{"compound": "V-doped 2H-WSe₂ (P63/mmc, 12.5% of W sites substituted, 2.0×10²¹ cm⁻³)", "system": "layered bulk, periodic dopants (q = 0), undoped r2SCAN+rVV10 cell, w/o SOC", "method": "TASK on r2SCAN+rVV10 geometries", "remark": "not checked against measurements", "V share of the CB edge [%]": 14, "exchange splitting of the conduction band minimum (minority minus majority spin) [eV]": 0.153}